Compound & Space group & System & Method & Result \\
\hline
Zr4PtSi4 & C2/m & - & r2SCAN & computed energy gap 0.00 eV \\
Mo2Cr3C2 & C2/m & +1.2% uniaxial strain along [100] & r2SCAN & strain energy 1.254 meV atom⁻¹; uniaxial stress σ (positive in tension) 3.631 GPa \\
La3Ni2S6 & I4/mmm & +2.4% biaxial strain in the (001) plane & optB86b-vdW & density of states within about 0.4 eV of the Fermi energy 0.619 states/eV per atom \\
AuGaSe2 & P-4m2 & - & HSE06 & computed energy gap 0.00 eV \\